At the RPBE//rev-vdW-DF2 level, the splitting of adsorbed CoH(PF₃)₄ into adsorbed Co(PF₃)₄ and one hydrogen adatom on Si-terminated CoSi₂(111) with silicon predeposited at an areal density of 6.1 atoms/nm² (1.49 nm² cell) (remark: the barrier may be too low, as DFT didn't follow the whole path) shows an apparent activation barrier, referenced to the gas-phase reactant of 0.89 eV.